Cu₂ZnSiTe₂Se₂ (space group P1); PET-OMAD-S (machine-learned potential); shear modulus (Hill average): 26.38 GPa; Young's modulus (Hill average): 69.37 GPa; highest zone-centre vibration of the computed cell: 386.2 cm⁻¹; energy of mixing from Cu2ZnSiTe4 and Cu2ZnSiSe4 in the P1 structure: 9.959 meV/atom; Poisson's ratio (Hill average): 0.315; longitudinal speed of sound in a polycrystal: 4.160 km/s
Ti4AlCNO (space group Imm2); MACE-MPA-0 (machine-learned potential); shear modulus (Hill average): 84.06 GPa; Young's modulus (Hill average): 212.2 GPa; highest zone-centre vibration of the computed cell: 586.2 cm⁻¹; energy of mixing from Ti4AlC2O and Ti4AlN2O in the P-6m2 structure: -11.20 meV/atom; Poisson's ratio (Hill average): 0.262; longitudinal speed of sound in a polycrystal: 7.479 km/s